| crystal | space group | case | theory | remark | result |
|---|---|---|---|---|---|
| Ag2CdSe4 | No. 88 | - | HSE | doubtful: the cell's symmetry or starting geometry may have kept it from a lower structure | computed band gap E_g 0.00 eV |
| InAl2GaAs2Sb2 | No. 6 | - | GGA-PBEsol | doubtful: the gap is so narrow that the bands may be crossed or inverted | computed E_g^dir 0.051 eV |
| Si5C3Ge2 | No. 119 | +1.6% biaxial strain in the (001) plane, other dimensions held | r²SCAN-L | doubtful | ΔE vs. the undeformed cell 5.609 meV per atom |
| IrPd | P-6m2 | - | HSE12 | - | computed band gap E_g 0.00 eV |
| InNbO4 | No. 216 | on the lattice of YNbO4 | r²SCAN | - | static dielectric constant ε_0 4.5 |
| Ca5Mg | No. 189 | - | HISS+SOC | doubtful: the average over energy may be far from the value at the Fermi level itself, and can even change the other way | density of states within about 0.2 eV of the Fermi energy 0.663 states/eV per atom |
| BaAgSn | No. 194 | - | GGA-PBEsol | - | density of states within about 0.2 eV of the Fermi energy 1.145 states/eV per atom; VRH shear modulus G 14.68 GPa; isotropic Young's modulus in the Voigt–Reuss–Hill (VRH) scheme 39.30 GPa; elastic constant C11 74.46 GPa; elastic constant C12 45.65 GPa; elastic constant C13 28.92 GPa |
| Sr4BaS5 | No. 139 | - | HSE | - | computed band gap E_g 3.32 eV |
| AuCd-type NbPt | - | - | r²SCAN | - | cell length a 4.625 Å; cell parameter along the b axis 2.788 Å; unit-cell parameter c 5.033 Å; ρ 14.74 g cm⁻³; average nearest-neighbor distance 2.788 Å |
| LaMo2Si2C | P4/mmm | +2.4% uniaxial strain along [110] | GGA-PBEsol | - | density of states within about 0.2 eV of the Fermi energy 0.463 states/eV per atom; ΔE vs. the undeformed cell 7.129 meV per atom; uniaxial stress σ (positive in tension) 5.819 GPa |
| YVOSe2 | No. 12 | at 5 GPa | PBEsol+SOC | - | density of states within about 0.2 eV of the Fermi energy 0.731 states/eV per atom; maximum site-projected spin moment 1.849 Bohr magnetons; magnitude of the largest atomic orbital magnetic moment 0.044 Bohr magnetons |
| Co2CuAl | No. 225 | on the lattice of Rh2CuAl | HSE | - | net magnetization 0.90 μ_B/atom |
| Ga2Al4P3Bi3 | No. 115 | - | PET-MAD-S 1.6+D3(BJ) (machine-learned potential) | without LO-TO splitting | top zone-centre optical mode 394 cm-1 |
| Ti2MoIr | No. 225 | - | HSE | - | density of states within about 0.2 eV of the Fermi energy 0.730 states/eV per atom; mean Fermi speed 4.521 10⁵ m/s |
| InGa3As2SbP | No. 6 | - | r²SCAN | - | E_form -0.33 eV/atom |
| InGaTe2 | No. 156 | +1.2% biaxial strain in the (0001) plane | TASK | - | computed E_g^dir 0.896 eV |
| Ga2PBi | No. 122 | - | HSE | - | ρ 6.202 g cm⁻³; average nearest-neighbor distance 2.476 Å; cell length a 5.908 Å; unit-cell parameter c 11.64 Å; average distance between Ga and its 2 nearest neighbours 2.396 Å |
| Ba2LaRuO6 | R-3 | -0.75% biaxial strain in the (0001) plane | HISS | not the ground state | lowest zone-center optical phonon frequency (negative if imaginary) -30.06 cm-1 |
| Cu2HgSiSTe2Se | No. 8 | +3.6% shear strain between [001] and [010] | PET-OMat-S (machine-learned potential) | without LO-TO splitting | top zone-centre optical mode 441 cm-1 |
| Ti2CoAl3 | No. 166 | - | HSE | without LO-TO splitting | top zone-centre optical mode 545 cm-1 |
| Zr3Se4TeS | No. 8 | - | N12-SX | - | computed E_g^dir 1.649 eV |
| K4SiCN4 | No. 12 | - | GGA-PBEsol | - | effective mass of electrons 0.67 mₑ |
| AgCuZnPbTe4 | No. 82 | - | r²SCAN | - | cell volume per atom 31.2 Å³ per atom |
| La4Pd3O8 | I4/mmm | -0.8% biaxial strain in the (001) plane | GGA-PBEsol | without LO-TO splitting | top zone-centre optical mode 630 cm-1 |
| HfMoSe2Te2 | No. 187 | - | LDA | - | E_form -0.55 eV/atom |
| In2Al2NP3 | No. 38 | - | HISS | - | computed E_g^dir 0.500 eV |
| Ac2SeSBr2 | No. 115 | - | GGA-PBEsol | - | direction-averaged optical dielectric constant 5.215; static refractive index n(0) averaged over directions 2.284; double refraction (n_e − n_o) -0.113 |
| NiPt3Al8 | No. 221 | - | MACE-MPA-0 (machine-learned potential) | - | VRH shear modulus G 40.71 GPa; isotropic Young's modulus in the Voigt–Reuss–Hill (VRH) scheme 109.1 GPa; elastic constant C11 154.7 GPa; elastic constant C12 92.92 GPa; elastic constant C44 48.96 GPa; ν_VRH 0.340 |
| Mg2ZrPt4Ge | No. 123 | - | GGA-PBEsol | doubtful: the cell is unstable against strain in DFT | elastic constant C11 202.7 GPa; elastic constant C12 89.58 GPa; elastic constant C13 157.8 GPa; elastic constant C33 184.3 GPa; elastic constant C44 69.75 GPa |
| AlBN2 | No. 8 | -0.5% biaxial strain in the (010) plane | HSE | - | computed E_g^dir 4.069 eV |
| GaClBrI | P21/m | - | SCAN | - | computed band gap E_g 3.45 eV |
| FeAuNi | No. 107 | - | BLYP | - | computed band gap E_g 0.00 eV |